Calculated properties

Au6Hf2In (C2/m) was studied in r²SCAN, where its formation energy from the elements equals -0.46 eV per atom.
Within r²SCAN, Au2Mg8Ni (C2/m) is found to have a formation energy from the elements of -0.29 eV per atom.
BiF6Fr3 (P21/c) was studied in r²SCAN, where its formation energy from the elements equals -2.78 eV per atom.
Mo6TiV2 (C2/m) was studied in r²SCAN, where its formation energy from the elements equals -0.11 eV per atom.